{"formula": "monoclinic O2Zr", "sg": "P2_1/c", "case": "complex of Al at the Zr position and C at the O position, charge +2, spin 1/2, on the O site with 3 Zr at a mean 2.09 Å, about C1 symmetry, nucleus: Zr with 7 O at 2.08 to 2.30 Å, 3.21 Å from the atom with the most spin", "xc": "HSE06", "remark": "the isotropic part is numerically unsure by about 3 MHz; the isotropic part lacks core polarization", "zirconium-91 principal hyperfine coupling (smallest in magnitude) [MHz]": -20.3, "zirconium-91 principal hyperfine coupling (intermediate in magnitude) [MHz]": -20.7, "⁹¹Zr principal hyperfine coupling constant of largest magnitude [MHz]": -28.0}